## In-Ga-Zn oxide (amorphous, 2:1:1 metal atomic ratio), O atom (bonded to 2 In and 1 Ga at 1.83 to 2.16 Å) (the higher in coupling of 2 such), defect-free, quenched sample 5
r²SCAN with semicore states results
remark: such values missed their lab check; a learned potential made the glass
quadrupole coupling C_Q of ¹⁷O: 5.49 MHz

## wurtzite AlN doped with 16.7% Yb on the cation sites, stress-free, one quasi-random Al40Yb8N48 cell
LDA results
remark: not checked against measurements
lattice constant a: 3.194 Å
lattice constant c: 5.010 Å

## alpha-quartz SiO2 in P3221, Sn on Si's site, charge -1, spin 1/2, about C1 symmetry, nucleus: O with 1 Si at 1.58 Å and 1 Sn at 1.98 Å, 1.98 Å from the atom with the most spin
PBEsol on HSE06 geometries results
remark: a lower, rearranged state exists
isotropic ¹⁷O hyperfine coupling a: -49.3 MHz
axial ¹⁷O hyperfine coupling b (A∥ = a + 2b): -6.57 MHz
quadrupole coupling eQVzz/h of ¹⁷O: -4.47 MHz
net spin on the atom (in its Voronoi cell): 0.045 electrons

## the reaction CHCHCHC* → CHCHCH* + C* on Si-terminated C54-TiSi2(111)
RPBE//rev-vdW-DF2 results
remark: not checked against measurements; the surface itself rearranges
reaction energy (each species adsorbed separately): -0.07 eV